Computed values

Q: What does HSE06 on r2SCAN+rVV10 geometries give for a (111) superlattice composed of the perovskites SrZrO₃ and BaZrO₃ (alternating 1 and 1 cation planes, zero stress) (remark: not checked against measurements)?
A: The energy relative to 0.5 perovskite SrZrO3 + 0.5 perovskite BaZrO3 is 60.7 meV per formula unit.